DFT results

1. 1T-hafnium(IV) selenide (#164), atomically thin sheet, layer count 2: LDA+SOC ionization potential 5.53 eV
2. CsHgTlCl6 (#149), (11-20) surface, 13.7 Å thin film: PBEsol ionization potential 7.34 eV
3. In4AlAs3Sb2 (#160), (11-20) surface, 8.7 Å thin film: HSE12 (remark: doubtful: this k-mesh is coarse for a metal) ionization potential 5.32 eV
4. Cr2Ag2SbS6 (#12), (0 1 0) surface, 10.7 Å thin film: LDA ionization potential 5.29 eV
5. Li4BaAs2 (#166), (11-20) surface, 11.1 Å thin film: WC ionization potential 3.59 eV
6. SrFeO6I (#149), (11-20) surface, 5.2 Å thin film: PBEsol (remark: not the ground state; doubtful) ionization potential 5.55 eV
7. Hf3TiS4Se4, atomically thin sheet: r2SCAN+D3(BJ) ionization potential 6.05 eV
8. Hg2SeTe (P-4m2), (100) surface, 6.7 Å film: r2SCAN ionization potential 5.19 eV
9. Mg2C (magnesium methanide) (#225), (1 1 1) surface, 12.5 Å thin film: SCAN ionization potential 3.05 eV
10. BeCuGaSe3 (#8), (0 1 0) surface, 7.7 Å thin film: r2SCAN ionization potential 5.41 eV
11. InSbS3 (C2/m), sheet, 2 layers: TASK ionization potential 6.03 eV
12. HfTiNiSi2 (#119), (1 0 0) surface, 3.8 Å thin film: HSE06 ionization potential 3.45 eV
13. Y2ScIn3Se6 (#12), (0 1 0) surface, 6.0 Å thin film: PBEsol ionization potential 3.71 eV
14. MgSn2As2 (#166), (11-20) surface, 6.1 Å thin film: r2SCAN ionization potential 4.45 eV
15. CaLa2ThN4 (#139), (1 0 0) surface, 10.2 Å thin film: PBEsol ionization potential 2.75 eV
16. B2S2O9, neutral vacancy on the oxygen sublattice (site 5 of 5) in a sheet, 52-atom host supercell: PBEsol (remark: doubtful) ionization potential 8.67 eV